Computed values

When zinc-blende SiC (3C, F-43m) containing 7.6×10²⁰ Bi atoms/cm³ in place of 1.56% of the C atoms (periodic array of neutral dopants, at the undoped r2SCAN lattice, no spin-orbit coupling) is calculated with HSE06 on r2SCAN geometries (remark: not checked against measurements), the Fermi energy above the conduction band edge for jellium doping of the pure host to the same electron density is 0.436 eV.
When SnO₂:P (P42/mnm, 4.17% of the Sn sublattice, [P] = 1.1×10²¹ cm⁻³) (periodic array of neutral dopants, at the undoped r2SCAN lattice, no spin-orbit coupling) is calculated with LAK on r2SCAN geometries (remark: not checked against measurements), the Fermi energy above the conduction band edge for jellium doping of the pure host to the same electron density is 1.253 eV.
We ran LAK on r2SCAN geometries on diamond-structure Ge (Fd-3m) in which Sb replaces 0.781% of the atoms (N_Sb = 3.4×10²⁰ cm⁻³) (periodic array of neutral dopants, at the undoped r2SCAN lattice, no spin-orbit coupling, conduction band edge taken at L) (remark: not checked against measurements) and found that its ε_F − ε_c for rigid undoped-host bands at matched electron concentration is 0.271 eV and its N(E_F) of the undoped host with rigid bands filled to the same electron concentration is 2.1e+21 per eV per cm³.
When 4H-SiC:As (P63mc, [As] = 1.3×10²¹ cm⁻³, 2.78% of C sites) (periodic array of neutral dopants, site beside 4 Si (hexagonal), at the undoped r2SCAN lattice, site symmetry 3m, no spin-orbit coupling) is calculated with TASK on r2SCAN geometries (remark: not checked against measurements; another form is close in energy, and other methods may prefer it), the E_F − E_CBM is 0.377 eV.
We ran TASK on r2SCAN geometries on heavily Si-doped In₂O₃ (Ia-3) with 3.12% substitution on the In sublattice (9.5×10²⁰ cm⁻³) (periodic array of neutral dopants, site beside 6 O, at the undoped r2SCAN lattice, site symmetry -3, no spin-orbit coupling) (remark: not checked against measurements; another form is close in energy, and other methods may prefer it) and found that its Fermi energy above the conduction band edge for jellium doping of the pure host to the same electron density is 1.119 eV.
We ran LAK on r2SCAN geometries on W-doped SnO₂ (P42/mnm, 3.12% of Sn sites substituted, 8.6×10²⁰ cm⁻³) (periodic array of neutral dopants, at the undoped r2SCAN lattice, no spin-orbit coupling) (remark: not checked against measurements; the Fermi level is uncertain) and found that its E_F − E_CBM is 1.030 eV.
We ran r2SCAN on zinc-blende SiC (3C, F-43m) containing 4.5×10²⁰ As atoms/cm³ in place of 0.926% of the Si atoms (periodic array of neutral dopants, at the undoped r2SCAN lattice, no spin-orbit coupling) (remark: not checked against measurements) and found that its E_F − E_CBM is 0.301 eV.
We ran LAK on r2SCAN geometries on GaAs (F-43m) with S on 3.12% of the As sites (6.9×10²⁰ cm⁻³) (periodic array of neutral dopants, at the undoped r2SCAN lattice, no spin-orbit coupling) (remark: not checked against measurements) and found that its ε_F − ε_c for rigid undoped-host bands at matched electron concentration is 0.593 eV and its N(E_F) of the undoped host with rigid bands filled to the same electron concentration is 4.2e+21 per eV per cm³.
When InGaZnO4 (R3m) with Sc on 25% of the Zn sites (3.1×10²¹ cm⁻³) (crystal with Ga and Zn in separate layers, periodic array of neutral dopants, at the undoped r2SCAN lattice, no spin-orbit coupling) is calculated with LAK on r2SCAN geometries (remark: not checked against measurements), the ε_F − ε_c for rigid undoped-host bands at matched electron concentration is 1.952 eV and the N(E_F) of the undoped host with rigid bands filled to the same electron concentration is 3.4e+21 per eV per cm³.
When Mo-doped SnO₂ (P42/mnm, 2.08% of Sn sites substituted, 5.7×10²⁰ cm⁻³) (periodic array of neutral dopants, at the undoped r2SCAN lattice, no spin-orbit coupling) is calculated with r2SCAN (remark: not checked against measurements; dopant states pin the Fermi level, so the carrier count is an estimate), the E_F − E_CBM is 0.323 eV.
When ZnO:Ge (P6_3mc, N_Ge = 5.9×10²⁰ cm⁻³, substitutional on 1.39% of the Zn sublattice) (periodic array of neutral dopants, at the undoped r2SCAN lattice, no spin-orbit coupling) is calculated with TASK on r2SCAN geometries (remark: not checked against measurements), the Fermi energy above the conduction band edge for jellium doping of the pure host to the same electron density is 1.149 eV.
We ran TASK on r2SCAN geometries on heavily hydrogen-doped ZnO (P63mc, 6.25% of the oxygen replaced, 2.6×10²¹ dopant atoms/cm³) (periodic array of neutral dopants, at the undoped r2SCAN lattice, site symmetry 3m, no spin-orbit coupling) (remark: not checked against measurements; another form is close in energy, and other methods may prefer it) and found that its Fermi energy above the conduction band edge for jellium doping of the pure host to the same electron density is 1.741 eV.